Simulation summary

Ni(NO3)2 (space group Pmn21)
functional: HSE06 hybrid DFT
maximum absolute site-projected moment within Ni spheres: 1.71 μB

Ag6CrF12 (silver chromium fluoride) (space group R-3, rhombohedral)
functional: r2SCAN meta-GGA
Fermi-level density of states: 0.28 per eV per atom

intermetallic Ti4MnFe (space group P4/mmm, tetragonal)
functional: r2SCAN meta-GGA
bare intraband plasma frequency ħω_p: 3.21 eV
smallest principal Drude plasma energy ħω_p: 2.36 eV
energy of the lowest-lying plasmon: 15.79 eV
αs (opaque sample): 44 %
visible light transmittance of a 10 nm film: 17 %
spectral width of the indefinite-permittivity range: 0.00 eV

NaV3O6 (sodium vanadium oxide) (space group P-1, triclinic)
functional: HSE06 hybrid DFT
maximum absolute site-projected moment within V spheres: 1.48 μB

RbInUBr6 (rubidium indium uranium bromide) (space group P-31c, trigonal)
functional: r2SCAN+U
average volume of rubidium atoms by Bader partitioning: 30.7 Å3
average volume of indium atoms by Bader partitioning: 32.6 Å3
average volume of uranium atoms by Bader partitioning: 20.4 Å3
average volume of bromine atoms by Bader partitioning: 43.8 Å3

Ni12GeB5 (space group Immm)
functional: r2SCAN meta-GGA
⟨q_Bader⟩(Ni): 0.08 e
⟨q_Bader⟩(Ge): 0.01 e
⟨q_Bader⟩(B): -0.19 e

Y3Mg2Au3Sn (space group Amm2)
functional: r2SCAN meta-GGA
N_4d(EF) of Y in states/(eV·Y atom): 0.78
N_5d(EF) of Au in states/(eV·Au atom): 0.051
N_5s(EF) of Sn in states/(eV·Sn atom): 0.021
N_5p(EF) of Sn in states/(eV·Sn atom): 0.36

As1 Cu2 Pd1 Se4 (space group I-4, tetragonal)
functional: r2SCAN meta-GGA
bare intraband plasma frequency ħω_p: 2.97 eV
smallest principal Drude plasma energy ħω_p: 2.91 eV
energy of the lowest-lying plasmon: 17.00 eV
αs (opaque sample): 56 %
visible light transmittance of a 10 nm film: 43 %
spectral width of the indefinite-permittivity range: 0.00 eV

intermetallic Zr4PdAu (space group Cmmm, orthorhombic)
functional: r2SCAN meta-GGA
Zr 4d orbital occupancy per atom: 3.0
occupied Zr 4d band center relative to the Fermi level: -1.54 eV
Pd 4d orbital occupancy per atom: 9.3
occupied Pd 4d band center relative to the Fermi level: -3.35 eV
Au 5d orbital occupancy per atom: 9.5
occupied Au 5d band center relative to the Fermi level: -5.35 eV

Sc2MgAu (space group P4/mmm)
functional: r2SCAN meta-GGA
bare intraband plasma frequency ħω_p: 3.03 eV
smallest principal Drude plasma energy ħω_p: 1.93 eV
energy of the lowest-lying plasmon: 12.10 eV
plasmonic quality factor −ε1/ε2 at 633 nm: 0.20
αs (opaque sample): 43 %
visible light transmittance of a 10 nm film: 33 %

O6 Pd1 Po1 Rb2 (space group P-3m1, trigonal)
functional: r2SCAN meta-GGA
Rb 4p orbital occupancy per atom: 6.0
VBM-referenced center of mass of the occupied Rb 4p partial DOS: -8.63 eV
Pd 4d orbital occupancy per atom: 7.9
VBM-referenced center of mass of the occupied Pd 4d partial DOS: -3.35 eV
Po 6p orbital occupancy per atom: 1.4
VBM-referenced center of mass of the occupied Po 6p partial DOS: -4.12 eV

BiRhTe (bismuth rhodium telluride) (space group P2_13, cubic)
functional: r2SCAN meta-GGA
theoretical band gap Eg: 0.25 eV

La8 Pt1 S3 Se4 (space group R-3m, rhombohedral)
functional: r2SCAN+rVV10
bulk elastic modulus: 76 GPa

intermetallic V8Al3 (space group C2/m, monoclinic)
functional: r2SCAN meta-GGA
product of resistivity and electron mean free path along the least favourable axis: 40.2 ×10⁻¹⁶ Ω m²

La2PtCuGe4 (lanthanum platinum copper germanide) (space group Amm2, orthorhombic)
functional: r2SCAN meta-GGA
R(450 nm): 46 %
R(550 nm): 52 %
R(633 nm): 53 %
R(650 nm): 53 %

V2Ni2Rh (space group C2/m)
functional: r2SCAN meta-GGA
elastic stiffness constant C11: 344 GPa
elastic stiffness constant C12: 195 GPa
elastic stiffness constant C13: 145 GPa
elastic stiffness constant C22: 280 GPa
elastic stiffness constant C23: 191 GPa
elastic stiffness constant C33: 316 GPa

Ca2Ir4CuGe3 (calcium iridium copper germanide) (space group P-4m2, tetragonal)
functional: r2SCAN meta-GGA
R(450 nm): 47 %
R(550 nm): 58 %
R(633 nm): 57 %
R(650 nm): 57 %

intermetallic Ba6PdPt2 (space group P-31m, trigonal)
functional: r2SCAN+rVV10
Ba–Pt nearest-neighbor distance: 3.11 angstrom
Ba–Pd nearest-neighbor distance: 3.15 angstrom

intermetallic La3Mg3Pt2In (space group P-62m, hexagonal)
functional: r2SCAN meta-GGA
⟨q_Bader⟩(La): 1.34 e
⟨q_Bader⟩(Mg): 1.33 e
⟨q_Bader⟩(Pt): -2.55 e
⟨q_Bader⟩(In): -2.91 e

C10H6Br2O2S3 (space group P-1, triclinic)
functional: r2SCAN+rVV10 shifted to the HSE06 gap
n(0): 1.92
optical dielectric constant: 3.70
refractive index at 589 nm: 2.01
birefringence Δn at long wavelengths: 0.455
Δn(589 nm): 0.573
Abbe number Vd: 13

intermetallic Zr2NbIr9 (space group P4/mmm, tetragonal)
functional: r2SCAN meta-GGA
theoretical band-gap energy (incl. SOC): 0.00 eV

ScVP (scandium vanadium phosphide) (space group Pnma, orthorhombic)
functional: r2SCAN meta-GGA
modulus of hydrostatic compression: 136 GPa

Ir1 La1 O6 Sb1 (space group P312, trigonal)
functional: r2SCAN meta-GGA
density-of-states mass of conduction electrons: 6.7 m₀
NC (300 K): 4.3e+20 cm^-3
energy distance to the next-lowest conduction band with the same spin orientation: 2.44 eV
absolute energy difference between the majority- and minority-spin conduction band edges: 2.34 eV
hole mass: 3.2 m₀
valence-band density-of-states effective mass: 2.9 m₀

intermetallic MgCu2Al (space group Fm-3m, cubic)
functional: r2SCAN meta-GGA
R(450 nm): 78 %
R(550 nm): 66 %
R(633 nm): 59 %
R(650 nm): 56 %

Rb3Y2NpTe6 (space group C2/m)
functional: r2SCAN+rVV10
net magnetic moment μ: 0.33 Bohr magnetons per atom

F1 Nb1 O3 Zn1 (space group C2/m, monoclinic)
functional: r2SCAN meta-GGA
elastic stiffness constant C46: -14.4 GPa

Mg3Pd20Si6 (magnesium palladium silicide) (space group Fm-3m, cubic)
functional: r2SCAN meta-GGA
real part of the dielectric function at 633 nm: -8.4
dielectric loss factor ε″ at 633 nm wavelength: 15

BaNiGa3 (space group Cmcm)
functional: r2SCAN meta-GGA
N_5d(EF) of Ba in states/(eV·Ba atom): 0.50
N_3d(EF) of Ni in states/(eV·Ni atom): 0.52
N_4s(EF) of Ga in states/(eV·Ga atom): 0.045
N_4p(EF) of Ga in states/(eV·Ga atom): 0.41

Pd2AuF8 (palladium gold fluoride) (space group C2/m, monoclinic)
functional: r2SCAN meta-GGA
logarithmic volume derivative of the magnetic moment: -0.28
modulus of hydrostatic compression: 37.5 GPa

Sc3Ni8Sn (space group R3m)
functional: r2SCAN meta-GGA
theoretical band gap Eg: 0.00 eV

Al1 C1 Ce1 O1 (space group R-3m, rhombohedral)
functional: r2SCAN meta-GGA
mean atomic volume: 14.6 Å³ per atom

Mn3 Ni3 O16 Te2 (space group Cm, monoclinic)
functional: r2SCAN+U
bulk elastic modulus: 129 GPa